Crystal	Symmetry	Method	Computed minimum direct energy gap [eV]
lithium silver scandium oxide LiAg2Sc3O6	C2/m	DSH	4.908